First-principles data

crystal & case & method & remark & ⁷³Ge principal hyperfine coupling constant of smallest magnitude [MHz] & ⁷³Ge hyperfine principal value A$_{2}$ (ordered by magnitude) [MHz] & ⁷³Ge A-tensor eigenvalue of largest magnitude [MHz] \\
\hline
Ge-I & substitutional Pt dopant, at the measured lattice, charge -1, spin 1/2, about Cs symmetry, nucleus: Ge with 4 Ge at 2.45 Å, 6.2 Å from the atom with the most spin, mean of 2 alike & hybrid DFT (HSE06) & sensitive to the k-mesh; rough, as it's sensitive to the k-mesh; the isotropic part lacks core polarization & -10.3 & -10.6 & -16.6 \\